{"compound": "Sc₂Co₃Ga", "space_group": "R3̄m", "method": "CHGNet 0.3.0 (machine-learned potential)", "lowest ω_opt(Γ) (< 0 if imaginary) [1/cm]": -28.29}
{"compound": "CaRuO₄", "space_group": "I4₁/a", "system": "ε_biax = +0.5% in the (001) plane", "method": "r²SCAN", "remark": "without LO-TO splitting", "maximum zone-center phonon frequency (no LO-TO splitting) [1/cm]": 832}